Calculated properties

formula	case	functional	remark	shortest Rh–Rh bond length [Å]	maximum Rh–Rh bond length [Å]	interatomic distance of the Rh-N bond (substrate to adsorbate) [Å]
bare Rh(111)	surface Rh atom (bonded to 9 Rh, and to N of the adsorbate; 0.1 Å above the adsorbate-free surface's top heavy atom; one of 3 alike) beside reacted NF3 (split into N (on Rh) and 3 × F (on Rh)), coverage 1.01 per nm²	r2SCAN+rVV10	other products may be lower	2.61	2.79	1.87